crystal & space group & case & theory & remark & result \\
\hline
Mn5Si3-type Zr5Si3 & - & cobalt substituting for silicon, 1 in every 12 substituted & DFT-HSE06 & - & D(E) averaged from about 0.4 eV below to about 0.4 eV above EF 0.475 states/eV per atom \\
Cu2SiSeTe2 & Cmc21 & (010) surface, 3.5 Å film & DFT-r2SCAN & - & mean NN distance 2.340 Å; film thickness (nucleus to nucleus) 1.994 Å; shortest interatomic contact 2.210 Å \\
BaCa2Mg2Sn2 (10-11) surface & R-3m & 4.3 Å thin film & DFT-PBEsol & - & mean NN distance 3.028 Å; film thickness (nucleus to nucleus) 4.417 Å; shortest interatomic contact 2.840 Å \\
CoGeTe & Pbca & neutral antisite tellurium on the cobalt sublattice, calculated in a cell of 24 atoms & r²SCAN+rVV10 & doubtful: the moment doesn't fit the electron count, so bands are partly filled on this k-mesh & M_tot per cell 0.720 μB; largest atomic spin magnetic moment 0.264 μB \\